Computed values

Sn3S4Se2, sheet by HSE06@PBE → EA 4.9 eV
AgAu5Cu (Imm2) by DFT (r2SCAN) → avg. distance from Au to its 12 NNs 2.877 angstrom
MgTiFe4 (F-43m), neutral Ti vacancy, 24-atom cell by DFT (r2SCAN) (remark: doubtful) → average displacement of first-nearest-neighbor atoms away from the defect site 0.019 angstrom, maximum displacement of a host atom from its unrelaxed position 0.054 angstrom
Al3In2Sb5 (I-4m2), neutral aluminum antisite on the antimony site (AlSb) (site 1 of 3), simulation box of 30 atoms by DFT (r2SCAN) → average displacement of first-nearest-neighbor atoms away from the defect site -0.077 angstrom, maximum displacement of a host atom from its unrelaxed position 0.096 angstrom
vacancy-ordered double perovskite rubidium hexaiodotellurate (P4/mnc), neutral vacant tellurium site (VTe), simulation box of 36 atoms by hybrid DFT (HSE06) (remark: doubtful: the cell, or its vacuum, may be too small for this result) → average displacement of first-nearest-neighbor atoms away from the defect site -0.229 angstrom, maximum displacement of a host atom from its unrelaxed position 1.408 angstrom
CaRhSb2 (R3m) by PBEsol+DMFT → largest long-lived d-shell local moment in the paramagnetic state 0.024 μB, maximum equal-time d-shell moment 1.114 μB, m*/m_band 1.025
BMg2Pd4Pt2 (I4/mmm) by DFT (PBEsol) → volume per atom 14 Å³ per atom
HfZrGe2O8 (P-1) by DFT (r2SCAN) → m_e* 0.51 m_e
zinc selenide (ZnSe) (P42/mnm), (100) surface, 10.3 Å thick film by DFT (r2SCAN) → mean nearest-neighbour distance 2.394 angstrom, geometric slab thickness excluding atomic radii 8.030 angstrom, shortest nearest-neighbor distance 2.336 angstrom
Mg2Sc2Pd (I4/mmm) by SevenNet-l3i5 (machine-learned potential) → lowest zone-center optical phonon frequency (negative if imaginary) 80.42 cm⁻¹
Zr4PtAg (P4/mmm), (101) surface, 9.5 Å film by DFT (r2SCAN) → mean nearest-neighbour distance 2.882 angstrom, geometric slab thickness excluding atomic radii 8.298 angstrom, shortest nearest-neighbor distance 2.707 angstrom
Mg4PdZn2, (0001)-oriented slab, thickness t ≈ 7 Å (ordered-cell indices), Li substitution at the outermost Mg sites by hybrid DFT (HSE06) → DOS near E_F (about ±0.2 eV) 0.421 states/eV per atom
Mg4PbP2As2 (P4/mmm), neutral Pb interstitial, 36-atom cell, from the pure elements by r2SCAN+rVV10 (remark: doubtful: it includes the strain energy of another functional's geometry) → formation energy E_f 2.4 eV
LaP2Pt2Sr (11-20) (P-3m1), 8.3 Å thick film by DFT (PBEsol) → work function Φ 3.8 eV
HfSSe3Ti (C2/m), two-dimensional (2D) nanosheet, layer count 2 by rev-vdW-DF2 → calculated electronic band gap 0.0 eV
Ca3Ag4Al7 (P-1), neutral O interstitial, 28-atom cell, from the pure elements by SevenNet-0 (machine-learned potential) → formation energy E_f -3.3 eV